| crystal | symmetry | functional | remark | highest optical phonon frequency at Γ [cm⁻¹] |
|---|---|---|---|---|
| Ba5 Se4 Sr1 Te2 | C2/m, monoclinic | HSE06 | without LO-TO splitting | 151 |